Simulation summary

SnGe2SeTeS (Cm, monoclinic) by hybrid DFT (HSE06) (remark: doubtful: it relaxed to a cell whose proportions differ from the given one's by over 8%) → mixing enthalpy with respect to P3m1 SnGe2SeTe2 and P3m1 SnGe2SeS2 14.42 meV/atom
Sn2Ge4Se2Te3S (Cm, monoclinic) by optB86b-vdW (remark: doubtful: it includes the strain energy of another functional's geometry) → mixing enthalpy with respect to P3m1 SnGe2SeTe2 and P3m1 SnGe2SeS2 16.31 meV/atom